Computed values

When diffusion of the $\mathrm{Mg_{Ni}}$-$\mathrm{V_{Ni}}$ complex in orthorhombic nickel monosilicide [#62] is calculated with r2SCAN (remark: 1 of the search's elastic bands or relaxations gave no result, which could hide a lower path), the migration barrier (along [0 1 0]) is 2.67 eV and the upper bound on the migration barrier (in all three dimensions) is 2.75 eV.
When the (10-10) facet of lutetium iron antimonide (Lu$_{6}$FeSb$_{2}$) [#189] (Lu termination above Sb) is calculated with r2SCAN, the moment within spheres of topmost atoms (Fe) is 2.35 μB.
When the (001) surface of Rb2Mn(SO4)2·6H2O [P21/c] (ending in H (out of OH2) over half a plane of H, OH (out of OH2) and 2 O) is calculated with r2SCAN+U, the surface energy is 0.3 J/m2.
When a Ge-on-Al substitution next to a Zr-on-Al substitution ($\mathrm{Ge_{Al}}$–$\mathrm{Zr_{Al}}$) in alpha-aluminum oxide is calculated with r2SCAN (remark: some electrons of Ge_Al–Zr_Al(-3) may be the host's own), the transition level above valence band (-2/-3) is 7.16 eV.
When the (0001) facet of chromium titanium sulfide (CrTi$_{3}$S$_{6}$) [#148] (a half-occupied layer of Cr termination above 3 S) is calculated with r2SCAN, the surface energy is 0.6 J/m2.
When a Sc-on-Ga substitution next to interstitial Ga ($\mathrm{Sc_{Ga}}$–$\mathrm{Ga_{i}}$) in wurtzite gallium nitride [#186] is calculated with HSE06 (remark: the host may rearrange around Sc_Ga–Ga_i(-1)), the binding energy (positive if they attract) (Sc_Ga(0) + Ga_i(+1) + 2 e⁻ → Sc_Ga–Ga_i(-1)) is 0.80 eV.
When a Li-on-Mg substitution ($\mathrm{Li_{Mg}}$) in magnesium aluminum selenide (Mg$_{2}$Al$_{2}$Se$_{5}$) [#164] (in the growth that favours it most) is calculated with r2SCAN+rVV10 with HSE06 band edges (remark: further charges may be stable), the formation energy with Fermi level in mid gap is 0.42 eV.
We ran HSE06 on substitutional Ge next to the vacancy ($\mathrm{Ge_{Si}}$–$\mathrm{V_{Si}}$) in diamond cubic silicon [#227] (remark: shallow levels aren't counted) and found that its highest stable charge is 2 e.
When the (0001) facet of glaserite-type K$_{3}$YV$_{2}$O$_{8}$ (a half-occupied layer of K termination above O) is calculated with r2SCAN, the outer atoms move out from slab middle (K) is -0.23 Å.
When As on S's site in AsSF [P21/m] is calculated with r2SCAN+rVV10 with HSE06 band edges, the unpaired electrons (charge +1) is 0.00, the unpaired electrons (charge 0) is 1 and the unpaired electrons (charge -1) is 0.00.
We ran r2SCAN with HSE06 band edges on a Si vacancy ($\mathrm{V_{Si}}$) in tetragonal silicon disulfide (remark: further charges may be stable) and found that its unpaired electrons (charge +2) is 0.00, its unpaired electrons (charge 0) is 0.00, its unpaired electrons (charge -1) is 1, its unpaired electrons (charge -2) is 0.00, its unpaired electrons (charge -3) is 1 and its unpaired electrons (charge -4) is 0.00.
When the (100) facet of magnesium nickel rhodium boride (Mg$_{2}$NiRh$_{5}$B$_{2}$) [#127] (Rh termination above Mg) is calculated with r2SCAN, the tensile surface stress averaged over directions is 2.0 N/m.
We ran r2SCAN with HSE06 band edges on a F-on-O substitution ($\mathrm{F_{O}}$) in Sr$_{2}$O(CN$_{2}$) [#166] (in the growth that favours it most) (remark: further charges may be stable) and found that its formation energy with Fermi level at valence band top (charge +1) is -2.87 eV and its formation energy with Fermi level at valence band top (charge -1) is 6.54 eV.
When the (10-10) facet of AgAsSeO$_{6}$ [#149] (Se termination above 2 O, from the bulk band edges) is calculated with r2SCAN, the electron affinity is 5.7 eV.
When the Cu–V exchange defect in alpha-copper(II) orthovanadate [#2] (charge: 0) is calculated with r2SCAN, the energy to exchange two nearby atoms is 2.70 eV.
When InSbSe [#8] is calculated with r2SCAN+rVV10, the exfoliation energy is 15.7 meV/Å², the exfoliation energy is 72 meV/atom, the layer step in vacuum level is 0.51 eV and the layer thickness between outermost nuclei is 4.23 Å.